r2SCAN on HSE06 geometries gives an Au-for-Hf substitution in ordered Hf₀.₅Zr₀.₅O₂ (Pc, no. 7) (polar orthorhombic phase, Hf and Zr in alternate (001) planes, charge -2, spin 1/2, about C1 symmetry, nucleus: Au with 4 O at 2.09 to 2.24 Å, part of the defect and with the most spin) (remark: transition-metal guests' couplings missed their lab check; the orbital term is left out, and may be large) an isotropic part of the ¹⁹⁷Au hyperfine tensor of -191 MHz and a ¹⁹⁷Au anisotropic hyperfine coupling b (A_∥ = a + 2b) of -24.1 MHz.